transition-state theory on rev-vdW-DF2//r2SCAN+rVV10 predicts that the reaction O-H* + Ru(EtCp)2 → O-Ru(EtCp)* + EtCpH (Ru(EtCp)2 = bis(ethylcyclopentadienyl)ruthenium) at a full inhibitor layer of trimethoxy(phenyl)silane (bound by SiPh(OMe)3 + H* → SiC8H11O2* + CH4O; 2.1 per nm²), less one molecule per cell, on a-SiO$_{2}$ with an OH site density of 4.1 sites/nm² (supercell area 1.45 nm², p$_{gas}$ = 10 Pa) (remark: not checked against measurements; one patch of a glass that a learned potential made; the reference layer relaxed to a lower form; the slab has a lower form; with estimated vibrations) has a Arrhenius activation energy of the reaction from the adsorbed state (250 °C) of 1.79 eV, a log10 of the rate constant of the reaction from the adsorbed state in s⁻¹ (250 °C) of -4.4, a log10 of the reverse rate constant in s⁻¹ (250 °C) of 7.3, a Arrhenius activation energy of desorption of the gaseous product (250 °C) of 1.64 eV, a log10 of the rate constant of desorption of the gaseous product in s⁻¹ (250 °C) of 0.1 and a log10 of the forward rate per site in s⁻¹, ignoring the reverse reaction (250 °C) of -11.2.

transition-state theory on r2SCAN+rVV10 predicts that the reaction [CHO2]* + Mo(CO)6 → [CHO2]Mo(CO)5* + CO at a full inhibitor layer of HCOOH (bound by HCOOH + NH2* → CHO2* + NH3; 4.3 per nm²) on amorphous Si3N4 with 4.3 NH2 and 4.3 NH per nm² (1.16 nm² cell, gas at 10 Pa) (remark: not checked against measurements; an unconfirmed saddle; its edge-sharing tetrahedra may be unusually reactive; one patch of a glass that a learned potential made; the slab has a lower form; with estimated vibrations) has a Arrhenius activation energy of the reaction from the adsorbed state (250 °C) of 1.33 eV, a log10 of the prefactor of the reaction from the adsorbed state in s⁻¹ (250 °C) of 13.0, a log10 of the rate constant of the reaction from the adsorbed state in s⁻¹ (250 °C) of 0.2, a log10 of the reverse rate constant in s⁻¹ (250 °C) of 8.0 and a log10 of the reaction probability per collision (250 °C) of -11.9.

transition-state theory on r2SCAN+rVV10 predicts that the reaction Mo(NtBu)2(NMe2)* + H2 → MoH(NtBu)2* + HNMe2 on amorphous Al2O3 with 7.2 OH per nm², carrying the product of O-H* + Mo(NtBu)2(NMe2)2 → O-Mo(NtBu)2(NMe2)* + HNMe2 (2.22 nm² cell, gas at 10 Pa) (remark: not checked against measurements; one patch of a glass that a learned potential made; the precursor's own reaction is doubtful; the slab has a lower form) has a Arrhenius activation energy of the reaction from the adsorbed state (250 °C) of 1.29 eV, a log10 of the prefactor of the reaction from the adsorbed state in s⁻¹ (250 °C) of 10.5, a log10 of the rate constant of the reaction from the adsorbed state in s⁻¹ (250 °C) of -1.9, a log10 of the reverse rate constant in s⁻¹ (250 °C) of 3.7, a Arrhenius activation energy of desorption of the gaseous product (250 °C) of 1.09 eV and a log10 of the prefactor of desorption of the gaseous product in s⁻¹ (250 °C) of 18.3.

transition-state theory on rev-vdW-DF2//r2SCAN+rVV10 gives the reaction Hf(NMe2)4 → C8H23HfN4* + H* (by C-H scission; Hf(NMe2)4 = tetrakis(dimethylamido)hafnium) at a full inhibitor layer of methanethiol (bound by MeSH → CH3S* + ½ H2; 8.1 per nm²) on bare W(110) (1.48 nm² cell, gas at 10 Pa) (remark: not checked against measurements; with estimated vibrations) a Arrhenius activation energy of the reaction from the adsorbed state (250 °C) of 3.32 eV, a log10 of the rate constant of the reaction from the adsorbed state in s⁻¹ (250 °C) of -23.5 and a log10 of the reaction probability per collision (250 °C) of -37.5.

transition-state theory on rev-vdW-DF2//r2SCAN+rVV10 gives the reaction Ru(C6H6)(chd) → C12H13Ru* + H* (by C-H scission; Ru(C6H6)(chd) = (benzene)(1,3-cyclohexadiene)ruthenium) at a full inhibitor layer of (dimethylamino)trimethylsilane (bound by SiMe3(NMe2) → SiC5H14N* + ½ H2; 1.9 per nm²), less one molecule per cell, on pristine Ru(0001) (supercell area 1.57 nm², p$_{gas}$ = 10 Pa) (remark: not checked against measurements; a higher saddle may lie on the way; with estimated vibrations) a Arrhenius activation energy of the reaction from the adsorbed state (250 °C) of 0.05 eV, a log10 of the rate constant of the reaction from the adsorbed state in s⁻¹ (250 °C) of 12.6, a log10 of the reverse rate constant in s⁻¹ (250 °C) of 9.5 and a log10 of the reaction probability per collision (250 °C) of 0.0.

transition-state theory on HSE06-D3(BJ)//r2SCAN+rVV10 predicts that the reaction Ru(dmbd)(CO)3 → Ru(dmbd)(CO)2* + CO (Ru(dmbd)(CO)3 = tricarbonyl(2,3-dimethylbutadiene)ruthenium) on a-HfO$_{2}$ with an OH site density of 6.7 sites/nm² (supercell area 1.19 nm², p$_{gas}$ = 10 Pa) (remark: r2SCAN+rVV10 missed its lab check on sticking probabilities; one patch of a glass that a learned potential made; other bonds change too; the saddle may be that of another motion) has a Arrhenius activation energy of the reaction from the adsorbed state (250 °C) of 1.94 eV, a log10 of the rate constant of the reaction from the adsorbed state in s⁻¹ (250 °C) of -5.5, a log10 of the reverse rate constant in s⁻¹ (250 °C) of 6.9 and a log10 of the reaction probability per collision (250 °C) of -12.3.